Calculated properties

r2SCAN meta-GGA predicts that MgK2ZnH4F2 [I4/mmm] (remark: doubtful: the cell and its end members may not have kept one structure) has an energy of mixing from MgK2ZnF6 and MgK2ZnH6 in the Fm-3m structure of -8.610 meV/atom.

DFT (PBEsol) predicts that MgK2ZnH2F4 [I4/mmm, No. 139] (remark: doubtful: the cell and its end members may not have kept one structure) has an energy of mixing from MgK2ZnF6 and MgK2ZnH6 in the Fm-3m structure of -34.10 meV/atom.

DFT (PBEsol) gives MgK2ZnH5F [I4mm, No. 107] (remark: doubtful: the cell and its end members may not have kept one structure) an energy of mixing from MgK2ZnF6 and MgK2ZnH6 in the Fm-3m structure of -8.971 meV/atom.